{"formula": "Nb₂Ti₃C₃N₂", "sg": "P6₃mc", "xc": "r²SCAN", "spread of the superconducting gap over the Fermi surface in r2SCAN, with any correction for spin-orbit coupling [%]": 39, "London penetration depth without defects in r2SCAN, with any correction for spin-orbit coupling [nm]": 76, "coherence length without defects in r2SCAN, with any correction for spin-orbit coupling [nm]": 66, "product of λ and the phonons' mean square energy in r2SCAN, with any correction for spin-orbit coupling [meV²]": 1026, "logarithmic mean energy of the phonons that couple in r2SCAN, with any correction for spin-orbit coupling [meV]": 32.1}
{"formula": "ordered Sc₁.₅Al₀.₅N", "sg": "P6₃/mmc", "xc": "r²SCAN", "spread of the superconducting gap over the Fermi surface in r2SCAN, with any correction for spin-orbit coupling [%]": 233, "London penetration depth without defects in r2SCAN, with any correction for spin-orbit coupling [nm]": 61, "coherence length without defects in r2SCAN, with any correction for spin-orbit coupling [nm]": 433, "product of λ and the phonons' mean square energy [meV²]": 396, "logarithmic mean energy of the phonons that couple in r2SCAN, with any correction for spin-orbit coupling [meV]": 19.1}